α-cristobalite SiO<sub>2</sub>(101) with a single-silanol density of 4.9 nm⁻², reaction Si-O-H* + SiH(NMe2)3 → Si-O-SiH(NMe2)2* + HNMe2 (next cycle's ligand exchange; following O-H* + SiCl4 → O-SiCl3* + HCl and then O-SiCl3* + H2O → O-SiCl2(OH)* + HCl and then O-SiCl2(OH)* + H2O → O-SiCl(OH)2* + HCl and then O-SiCl(OH)2* + H2O → O-Si(OH)3* + HCl; the grafted Si is bonded to one O of the surface), 1.63 nm² supercell by transition-state theory on r²SCAN+rVV10 (remark: this method missed its lab check on barriers) → base-10 log of the elementary-step rate constant, in s⁻¹, from the adsorbed initial state at 100 °C 2.8, base-10 log of the elementary-step rate constant, in s⁻¹, from the adsorbed initial state at 200 °C 5.0, base-10 log of the elementary-step rate constant, in s⁻¹, from the adsorbed initial state at 300 °C 6.3, base-10 log of the elementary-step rate constant, in s⁻¹, from the adsorbed initial state at 400 °C 7.3